1. α-cristobalite SiO₂(101) with a single-silanol density of 4.9 nm⁻², band of the O-H stretch of weakly hydrogen-bonded OH bonded to Si (the lower in wavenumber of 2 such; one mode per cell) at the reacting site before the step O-MoCl4* + H2O → O-MoCl3(OH)* + HCl (earlier: MoCl5 binds at O-H and loses Cl as HCl), 1.6 nm² cell: rev-vdW-DF2 mean bond distance of the stretching bonds 0.981 Å
2. gas-phase reaction VCl4 + NH3 → VCl3(NH2) + HCl: transition-state theory on CCSD(T)//PBE0-D3(BJ) (remark: not checked against measurements; the barrier from the reactants' complex may be much higher) lg(k′/s⁻¹) at 200 °C and 100 Pa coreactant partial pressure, pseudo-first-order -5.0, lg(k′/s⁻¹) at 300 °C and 100 Pa coreactant partial pressure, pseudo-first-order -3.6, lg(k′/s⁻¹) at 400 °C and 100 Pa coreactant partial pressure, pseudo-first-order -2.6
3. an extra Rh atom in amorphous WN, relaxed from the largest voids, mean over sites: r2SCAN (remark: a learned potential made the glass) electrons lost by Rh at its resting site (Bader analysis) -0.07 e, atoms-in-molecules (AIM) volume of Rh at its stable site 15.5 Å^3, on-site magnetic moment of rhodium in its relaxed configuration 0.0 μ_B, d_min(Rh–X) at rest, X = any neighbouring atom 2.09 Å
4. Al(CH₃)₂F* on Al/Co-terminated CoAl(110): detailed balance with unit sticking on rev-vdW-DF2 (remark: this method missed its lab check on binding energies; some starts fell apart, so it may be short-lived) log10 of the rate constant for desorption in s⁻¹ at 200 °C 4.7, log10 of the rate constant for desorption in s⁻¹ at 300 °C 6.9, log10 of the rate constant for desorption in s⁻¹ at 400 °C 8.4
5. 4H-SiC (P63mc) doped with antimony to 1.3×10²¹ cm⁻³ (2.78% of the silicon sites), periodic array of neutral dopants, site beside 4 C (quasi-cubic), at the undoped r2SCAN lattice, site symmetry 3m, no spin-orbit coupling: r2SCAN (remark: the same calculation in HSE06 missed its lab check; another form is close in energy, and other methods may prefer it) calculated Eg(doped) − Eg(undoped), taken between host-like band edges -0.055 eV
6. B-doped rocksalt Al₀.₆₇Sc₀.₃₃N with 12.5% of the cation sites substituted, stress-free, one quasi-random Al26Sc16B6N48 cell: PBEsol (remark: not checked against measurements) unit-cell edge length a 4.224 Å
7. gas-phase reaction BHF2 → BF2 + H: CCSD(T)//PBE0-D3(BJ) (remark: not checked against measurements) enthalpy of reaction at 298 K 455.2 kJ/mol
8. amorphous TiO₂ film surface with an areal OH density of 4.1/nm², reaction O-H* + Hf(NMe2)4 → O-Hf(NMe2)3* + HNMe2 (Hf(NMe2)4 = tetrakis(dimethylamido)hafnium) at a full inhibitor layer of 3-hexyne (bound by hexyne + H* → C6H11*; 2.7 per nm²), less one molecule per cell,, 1.46 nm² cell, gas at 10 Pa: transition-state theory on optB88-vdW//r2SCAN+rVV10 (remark: not checked against measurements; one patch of a glass that a learned potential made; the separated products may be too high; with estimated vibrations) activation energy from the local Arrhenius slope for gaseous product desorption at 250 °C 0.66 eV, log10 k_des (k_des in s⁻¹) for the gaseous product at 250 °C 11.6